DFT results

At the r2SCAN+SOC level, In2AuSn2 (space group No. 156) shows a mean density of states in a window of roughly ±0.2 eV centred on E_F of 0.392 states/eV per atom. At the LDA level, CoRh4Al5 (space group No. 83) shows a mean density of states in a window of roughly ±0.2 eV centred on E_F of 0.330 states/eV per atom. At the BEEF-vdW level, Nb2Rh (space group No. 140) shows a mean density of states in a window of roughly ±0.2 eV centred on E_F of 0.866 states/eV per atom. At the HSE level, Ba2TiNbO6 (space group No. 225) (at 4 GPa) shows a mean density of states in a window of roughly ±0.2 eV centred on E_F of 0.184 states/eV per atom.